DFT results

* (1 1 0)-oriented orthorhombic lead chloride surface, 5.4 Å film: mTASK calculated smallest direct gap 5.623 eV [measured: bulk PbCl2 (orthorhombic, Pnma): band gap 4.88 eV (298 K)]
* Cd3Zn2S2Te3 (Imm2), (100) surface, 8.6 Å film: HISS calculated smallest direct gap 2.296 eV
* RaBe2P2 (I4/mmm), (100) surface, 9.4 Å film: HISS calculated smallest direct gap 0.903 eV
* (1 0 0)-oriented orthorhombic SiSn surface (Pmna), 6.3 Å film, hydrogen-capped: HSE06 calculated smallest direct gap 1.635 eV